Simulation summary

wurtzite GaN (P63mc), Rh on Ga's site, charge 0, spin 1, about C3v symmetry, nucleus: Ga with 4 N at 1.92 to 1.95 Å, 3.22 Å from the atom with the most spin, mean of 6 alike; DD-PBE0 on HSE06 geometries (remark: the isotropic part lacks core polarization); isotropic hf interaction constant a of ⁶⁹Ga 5.10 MHz; ⁶⁹Ga anisotropic hyperfine parameter b (A∥ = a + 2b) -1.17 MHz
monoclinic gallium(III) oxide, complex of Fe on the Ga site and Zn on the Ga site (FeGa–ZnGa), charge 0, spin 2, on the Ga site with 4 O at a mean 1.84 Å and the Ga site with 6 O at a mean 2.00 Å, about C1 symmetry, nucleus: Ga with 6 O at 1.92 to 2.06 Å, 3.07 Å from the atom with the most spin; HSE06 hybrid DFT (remark: the isotropic part lacks core polarization); isotropic hf interaction constant a of ⁶⁹Ga 10.2 MHz; ⁶⁹Ga anisotropic hyperfine parameter b (A∥ = a + 2b) 1.13 MHz